formula	space group	system	functional	remark	result
WRuIr2	I4/mmm	-	PBEsol	-	mean density of states in a window of roughly ±0.2 eV centred on E<sub>F</sub> 0.678 states/eV per atom; average Fermi velocity 4.684 10⁵ m/s; G<sub>Hill</sub> 225.5 GPa; E<sub>VRH</sub> 562.2 GPa; elastic stiffness constant C<sub>11</sub> 585.6 GPa; elastic stiffness constant C<sub>12</sub> 277.3 GPa
Sc3Os3Ge2Si	P-62m	-	HSE06	-	mean density of states in a window of roughly ±0.2 eV centred on E<sub>F</sub> 0.129 states/eV per atom
TaMoCo<sub>2</sub>	Pmmm	-	LDA	-	mean density of states in a window of roughly ±0.2 eV centred on E<sub>F</sub> 0.974 states/eV per atom
GeCdSn<sub>2</sub>SbAs<sub>3</sub>	Cm	-	PBEsol	-	mean density of states in a window of roughly ±0.2 eV centred on E<sub>F</sub> 0.300 states/eV per atom
SrRhGa	P4/nmm	-	OFR2	-	mean density of states in a window of roughly ±0.2 eV centred on E<sub>F</sub> 0.294 states/eV per atom
W<sub>2</sub>SiGe<sub>3</sub>	C2	on the lattice of Ti2SiGe3	WC	-	mean density of states in a window of roughly ±0.2 eV centred on E<sub>F</sub> 0.379 states/eV per atom
antiperovskite Ni<sub>3</sub>ZnC	-	+1.6% biaxial strain in the (001) plane, other dimensions held	optB88-vdW	-	mean density of states in a window of roughly ±0.2 eV centred on E<sub>F</sub> 0.975 states/eV per atom; strain-induced change in total energy 7.517 meV/atom; average in-plane stress (tensile positive) 6.686 GPa
BaEu<sub>4</sub>Y	P4/mmm	-	PBEsol	-	mean density of states in a window of roughly ±0.2 eV centred on E<sub>F</sub> 1.704 states/eV per atom; electron spin polarization in an energy window around E<sub>F</sub> 26.61 %; max. atomic spin moment m<sub>s</sub> 7.274 μB
Ag<sub>5</sub>In	P-6m2	-	r2SCAN+SOC	-	mean density of states in a window of roughly ±0.2 eV centred on E<sub>F</sub> 0.267 states/eV per atom
Sr6AsN	C2/m	-3% uniaxial strain along [100]	PBEsol	-	mean density of states in a window of roughly ±0.2 eV centred on E<sub>F</sub> 0.838 states/eV per atom; strain-induced change in total energy 3.730 meV/atom; uniaxial stress (tension positive) -0.890 GPa
YIrZn	Cmcm	-	r2SCAN+SOC	-	mean density of states in a window of roughly ±0.2 eV centred on E<sub>F</sub> 0.450 states/eV per atom
VMo	Cmmm	-	vdW-DF-cx	-	mean density of states in a window of roughly ±0.2 eV centred on E<sub>F</sub> 0.868 states/eV per atom; average Fermi velocity 5.248 10⁵ m/s
V<sub>2</sub>Zn<sub>5</sub>Fe	C222	-	LDA	-	mean density of states in a window of roughly ±0.2 eV centred on E<sub>F</sub> 0.792 states/eV per atom; max. atomic spin moment m<sub>s</sub> 0.000 μB
YCoAl2	Cmcm	-	AM05	-	mean density of states in a window of roughly ±0.2 eV centred on E<sub>F</sub> 0.760 states/eV per atom
LaGa6Si	P4/mmm	-	HISS	doubtful	mean density of states in a window of roughly ±0.2 eV centred on E<sub>F</sub> 0.287 states/eV per atom
TaMoSe<sub>2</sub>Te<sub>2</sub>	P3m1	-	LDA	-	mean density of states in a window of roughly ±0.2 eV centred on E<sub>F</sub> 0.503 states/eV per atom